[a collision-limit estimate on ωB97M(2)//PBE0-D3(BJ)] the gas-phase reaction CF3Cl → CF2Cl + F (remark: not checked against measurements): log10(k∞,max/s⁻¹) at 200 °C = -38.0, log10(k∞,max/s⁻¹) at 300 °C = -28.2, log10(k∞,max/s⁻¹) at 400 °C = -21.3
[a collision-limit estimate on ωB97M-V//PBE0-D3(BJ)] gas-phase reaction [ScPh3]2 → 2 ScPh3 (remark: not checked against measurements): log10(k∞,max/s⁻¹) at 200 °C = -11.1, log10(k∞,max/s⁻¹) at 300 °C = -5.6, log10(k∞,max/s⁻¹) at 400 °C = -1.7